Simulation summary

crystal  symmetry  case  method  result
Ti3AlC2  P63/mmc  Pb substituting for Ti (6-fold site), 1 in 24  DFT (r2SCAN)  lattice constant a 3.093 angstrom; lattice constant c 18.68 angstrom; mean distance between the dopant and its 6 nearest neighbours 2.329 angstrom; relative variation of the volume per atom 1.778 %
AgAuTe  C2/m  Zn substituting for Ag, 1 in 8  DFT-PBEsol  lattice constant a 7.453 angstrom; lattice parameter b 6.635 angstrom; lattice constant c 5.661 angstrom; mean distance between the dopant and its 8 nearest neighbours 2.808 angstrom; relative variation of the volume per atom -0.449 %
MgY2Te4  No. 141  Bi_Mg, substituted fraction x = 1/4  DFT-PBEsol  lattice constant a 8.868 angstrom; lattice constant c 12.39 angstrom; mean distance between the dopant and its 4 nearest neighbours 2.980 angstrom; relative variation of the volume per atom 1.998 %
Y4Rh3Au  No. 123  Hf_Y (13-fold site), substituted fraction x = 1/16  DFT (r2SCAN)  lattice constant a 3.431 angstrom; lattice constant c 13.98 angstrom; mean distance between the dopant and its 13 nearest neighbours 3.078 angstrom; relative variation of the volume per atom -0.788 %
Sc5Si2Te  No. 69  I_Te, substituted fraction x = 1/4  DFT (r2SCAN)  lattice constant a 10.12 angstrom; lattice parameter b 10.13 angstrom; lattice constant c 12.96 angstrom; mean distance between the dopant and its 10 nearest neighbours 3.104 angstrom; relative variation of the volume per atom 0.136 %
Ti3PtC2  No. 194  B_C, substituted fraction x = 1/16  DFT (r2SCAN)  lattice constant a 3.052 angstrom; lattice constant c 18.14 angstrom; mean distance between the dopant and its 6 nearest neighbours 2.175 angstrom; relative variation of the volume per atom 0.502 %
Sr2HFCl2  P-4m2  -  hybrid DFT (HSE06)  lattice constant a 4.131 angstrom; lattice constant c 6.977 angstrom
LiLaPtSn  No. 216  -  DFT (r2SCAN)  lattice constant a 6.947 angstrom